Compound	System	Method	Shortest bond length Ti-N [Å]	Longest bond length Ti-N [Å]	Bond length Ti-N (to the adsorbate) [Å]
bare TiN(100)	surface Ti atom (bonded to 5 N, and to N of the adsorbate; level with the adsorbate-free surface's top heavy atom; one of 3 alike) beside intact adsorbed Ta(NMe2)5, coverage 0.86 per nm²	r2SCAN+rVV10	2.11	2.16	2.28